Simulation summary

GGA-PBEsol run on Au-In compound Au2In (Cmc21, #36) finished: DOS within ~0.4 eV of EF = 0.298 states/eV per atom